Computed values

otherwise H-covered Si(110), band of the Si-H stretch of SiH bonded to three Si (4 modes per cell) at the reacting site after the step SiHCl3(g) → SiCl3* + H* (at two bonded surface atoms (bare Si and bare Si)), 1.3 nm² cell | rev-vdW-DF2 (remark: the product may have lower forms) | bond length averaged over the stretching bonds 1.503 Å
bare NiSi(010), in the setting Pnma, whose b is the shortest axis versus amorphous SiO2 with 4.1 OH per nm², initial uptake of tricarbonyl(trimethylenemethane)ruthenium with no inhibitor, P$_{prec}$ = 10 Pa | transition-state theory on rev-vdW-DF2//r2SCAN+rVV10 (no better than guessing on published processes) (remark: this method missed its lab check on sticking probabilities; first steps on ideal surfaces, not a film's selectivity; one patch of a glass that a learned potential made; the reference surface relaxed to a lower form; the slab has a lower form; this approach missed its lab check on selectivity; uptake on NiSi(010) may be too high) | orders of magnitude in uptake-rate ratio, NiSi(010) over SiO$_2$, at 150 °C 8.7
fluorinated α-Al2O3(0001), with 15.3 F per nm², ligand transfer F* + Si(CH3)3(NMe2) → NMe2* + SiF(CH3)3, which hands NMe2 to a top Al atom (originally bonded to 3 O and 3 F), 1.37 nm² cell | ωB97M-V//r2SCAN+rVV10 (remark: not checked against measurements; a surface atom is also pulled from its site) | ΔE from separated reactants to adsorbed products, prior to desorption 1.41 eV
neutral B atom interacting with a neutral Ar atom in vacuum, spin-polarized (unrestricted), lowest state found | scalar-relativistic Hartree-Fock (remark: unlike r2SCAN's) | N$_α$ − N$_β$ at R = 0.3 Å 3 | N$_α$ − N$_β$ at R = 0.35 Å 3 | N$_α$ − N$_β$ at R = 0.4 Å 3 | N$_α$ − N$_β$ at R = 0.45 Å 3 | N$_α$ − N$_β$ at R = 0.5 Å 3 | N$_α$ − N$_β$ at R = 1.4 Å 3